DFT results

PBEsol run on ilmenite-type lithium metaarsenate, +1.6% (0001) biaxial strain, out-of-plane dimension fixed finished: lowest optical phonon at the zone centre (negative if imaginary) = 195.6 cm⁻¹, mean electronic relative permittivity = 3.678, long-wavelength refractive index (mean over directions) = 1.918, birefringence (extraordinary less ordinary index) = -0.251
PET-OMAD-S (machine-learned potential) run on indium gallium arsenide (InGa2As3) (I-4m2) finished: lowest optical phonon at the zone centre (negative if imaginary) = 52.18 cm⁻¹
r²SCAN run on indium chromium platinum oxide (In6Cr2PtO8) (R-3m) finished: largest spin moment on one atom = 2.830 μB
PBE run on Ni7Al2Ga2 (P-6m2), -2% biaxial strain in the (0001) plane finished: strain normal to the (0001) plane = 1.046 %